Simulation summary

Within r²SCAN+rVV10, tetragonal RbKLi₂Se₂ (No. 99) is found to have a volume of 25.1 Å³ per atom.

orthorhombic GaAl₃Sb₃As (No. 25) was studied in SevenNet-l3i5 (machine-learned potential), where its volume equals 28.6 Å³ per atom.

tetragonal Au₂MgSiTe₄ (No. 82) was studied in PBEsol, where its volume equals 29.9 Å³ per atom.

rhombohedral RbK₄AuP₂ (No. 166) was studied in SCAN+rVV10, where its volume equals 29.8 Å³ per atom.

cubic MgHfPtZn (No. 216) (-1.5% biaxial strain parallel to (001)) was studied in r²SCAN, where its volume equals 16.8 Å³ per atom.

Within HSE06, Ti6Nb2VZn3 (Cmmm) (+1.2% biaxial strain in the (001) plane) is found to have a volume of 16.3 Å³ per atom.

rhombohedral In₂GaAlAs₄ (No. 160) was studied in r²SCAN+SOC, where its volume equals 25.6 Å³ per atom.

rhombohedral Ga₅In₂As₄Sb₃ (No. 160) was studied in r²SCAN+D4+SOC, where its volume equals 26.7 Å³ per atom.